Simulation summary

| compound | space group | system | functional | remark | result |
|---|---|---|---|---|---|
| AgCu3 | P4/mmm | neutral Cu vacancy (next to 4 Ag and 8 Cu), 32-atom cell, Cu-rich | r2SCAN+SOC | - | formation energy 0.9 eV |
| Mg4In4Sn | I4/mmm | (001) surface, 4.4 Å film | DFT-PBEsol | - | surface energy 0.6 J/m² |
| D019 MoRh3 | P63/mmc, #194 | - | DFT-PBEsol | - | formation energy -0.3 eV per atom |
| ordered AlP0.5As0.5 | R-3m, #166 | neutral arsenic vacancy, relative to the pure elements, supercell of 32 atoms | r2SCAN+SOC | doubtful: it includes the strain energy of another functional's geometry | formation energy 1.0 eV |
| Mg6PtGa2(10-10) slab | P-62m, #189 | 20.1 Å thin film | BEEF-vdW | - | computed band gap 0.0 eV |
| RbAg3Se2 | P-3m1, #164 | - | DFT-PBEsol | - | bulk modulus 13 GPa |
| Cd2Hg2SeTe3 | P-4m2, #115 | gallium on the mercury site, 1 out of 8 | DFT-r2SCAN | - | lattice constant a 4.581 Å; lattice constant c 12.83 Å; mean distance from the doped site to its 4 nearest neighbours 2.707 Å; change in volume per atom -0.097 % |
| YCuSnS3 | Ama2, #40 | cobalt on the copper site, 1 out of 6 | DFT-r2SCAN | - | lattice constant a 10.28 Å; lattice constant b 12.86 Å; lattice constant c 4.014 Å; mean distance from the doped site to its 4 nearest neighbours 2.368 Å; change in volume per atom 0.189 % |
| Hf2CoNi2Si4 | P3m1, #156 | - | DFT-PBEsol | - | density of states within about 0.4 eV of the Fermi level 0.536 states/eV per atom |
| CaPtAs | P-6m2, #187 | - | LAK | doubtful | density of states within about 0.4 eV of the Fermi level 0.386 states/eV per atom |
| Pt2Pd3Cu | P4/mmm | neutral Pt vacancy, 54-atom cell, from the pure elements | DFT-PBEsol | - | formation energy 1.5 eV |
| IrPtGe2(010) slab | P21/m, #11 | 3.7 Å thin film | DFT-r2SCAN | - | work function 4.9 eV |